ReO3-type WO3, -3% (110) biaxial strain, out-of-plane dimension fixed
functional: PBEsol
lowest optical phonon at the zone centre (negative if imaginary): -257.9 cm⁻¹

SiGe in P-6m2, -0.8% uniaxial strain along [11-20]
functional: PET-OMat-S (machine-learned potential)
lowest optical phonon at the zone centre (negative if imaginary): 51.72 cm⁻¹

Al4PAs2Sb in #25
functional: GFN1-xTB (tight binding)
lowest optical phonon at the zone centre (negative if imaginary): -30.01 cm⁻¹

AlGaInSb3 in #156, +3.6% uniaxial strain parallel to [11-20]
functional: PBEsol
lowest optical phonon at the zone centre (negative if imaginary): 32.13 cm⁻¹

tetragonal TiBaO3
functional: LDA
lowest optical phonon at the zone centre (negative if imaginary): -93.43 cm⁻¹
mean electronic relative permittivity: 6.434
long-wavelength refractive index (mean over directions): 2.537
birefringence (extraordinary less ordinary index): -0.109
experimental value: electronic permittivity 5.8 (from n squared), refractive index 2.365 (at 546 nm), size of the birefringence 0.064 (single crystal, at 600 nm)

ZnGeN2 in #156, constrained to the ZnSiN2 lattice
functional: SevenNet-l3i5 (machine-learned potential)
lowest optical phonon at the zone centre (negative if imaginary): 103.3 cm⁻¹

AlInN2 in #156, -4.5% uniaxial strain parallel to [0001]
functional: PBEsol
lowest optical phonon at the zone centre (negative if imaginary): 146.7 cm⁻¹

NiZnSn2 in P-3m1
functional: PBEsol
lowest optical phonon at the zone centre (negative if imaginary): 120.0 cm⁻¹

Ge5Si in #156
functional: PET-OMat-S (machine-learned potential)
lowest optical phonon at the zone centre (negative if imaginary): 55.23 cm⁻¹

Mo2ZrNbSi8 in #38
functional: MACE-MPA-0 (machine-learned potential)
remark: doubtful: it relaxed to a cell whose proportions differ from the given one's by over 8%
lowest optical phonon at the zone centre (negative if imaginary): 85.93 cm⁻¹

cubic CdRbF3 in #221
functional: PBEsol
lowest optical phonon at the zone centre (negative if imaginary): 54.94 cm⁻¹

pyrite-type PtAs2
functional: PBE
lowest optical phonon at the zone centre (negative if imaginary): 97.31 cm⁻¹

AgCuO in Cmme
functional: PET-OMAD-S (machine-learned potential)
lowest optical phonon at the zone centre (negative if imaginary): 20.65 cm⁻¹

BAs in #194, -3% equibiaxial strain in (0001)
functional: LDA
lowest optical phonon at the zone centre (negative if imaginary): 22.32 cm⁻¹

Ti2ThO6 in #15, -0.5% uniaxial strain parallel to [010]
functional: PBEsol
lowest optical phonon at the zone centre (negative if imaginary): 82.89 cm⁻¹
mean electronic relative permittivity: 5.777
long-wavelength refractive index (mean over directions): 2.404

GeSi5C5Sn in #146
functional: PET-OMAD-S (machine-learned potential)
lowest optical phonon at the zone centre (negative if imaginary): 140.4 cm⁻¹

In2PCl in #31
functional: MACE-MPA-0 (machine-learned potential)
lowest optical phonon at the zone centre (negative if imaginary): 25.91 cm⁻¹

AlAgSSe in #160, +1.5% equibiaxial strain in (0001)
functional: r2SCAN+D3(BJ)
lowest optical phonon at the zone centre (negative if imaginary): 43.80 cm⁻¹

hexagonal ZnTe in #186
functional: LDA
lowest optical phonon at the zone centre (negative if imaginary): 42.60 cm⁻¹
mean electronic relative permittivity: 8.820
experimental value: ZnTe (F-43m): electronic permittivity 7.28 (300 K)

SnGeO4 in #65, shear strain of +2.25% between the [010] and [001] directions
functional: PBE
lowest optical phonon at the zone centre (negative if imaginary): 120.4 cm⁻¹

SnSi3C2Ge2 in #156
functional: MACE-MPA-0 (machine-learned potential)
lowest optical phonon at the zone centre (negative if imaginary): 20.28 cm⁻¹

RuPd in P4/mmm
functional: SevenNet-l3i5 (machine-learned potential)
lowest optical phonon at the zone centre (negative if imaginary): 121.4 cm⁻¹

Ta2GeSn in #156
functional: PBEsol
lowest optical phonon at the zone centre (negative if imaginary): 108.7 cm⁻¹

Co3IrGeSi3 in #146, external pressure of 6 GPa
functional: PBEsol
lowest optical phonon at the zone centre (negative if imaginary): 149.9 cm⁻¹

ZrTiSe4, sheet, +1.6% biaxial strain in its plane
functional: PBE
lowest optical phonon at the zone centre (negative if imaginary): -96.06 cm⁻¹

AgPdMg2 in #123, +3.6% equibiaxial strain in (110)
functional: PBEsol
lowest optical phonon at the zone centre (negative if imaginary): 81.19 cm⁻¹

TaTiSi2 in R-3m
functional: MACE-MPA-0 (machine-learned potential)
lowest optical phonon at the zone centre (negative if imaginary): 159.5 cm⁻¹

SnSi3 in #164, -0.5% equibiaxial strain in (10-10)
functional: GFN1-xTB (tight binding)
lowest optical phonon at the zone centre (negative if imaginary): 32.34 cm⁻¹

Sn2ZrSiO8 in #156
functional: SevenNet-0 (machine-learned potential)
lowest optical phonon at the zone centre (negative if imaginary): -135.4 cm⁻¹

B2 AlFe, -2% uniaxial strain parallel to [001]
functional: PBEsol
lowest optical phonon at the zone centre (negative if imaginary): 359.9 cm⁻¹

PtYSb in #216, +1% equibiaxial strain in (001)
functional: PBEsol
lowest optical phonon at the zone centre (negative if imaginary): 127.2 cm⁻¹

V2TiRuO8 in #44
functional: MACE-MPA-0 (machine-learned potential)
lowest optical phonon at the zone centre (negative if imaginary): 74.83 cm⁻¹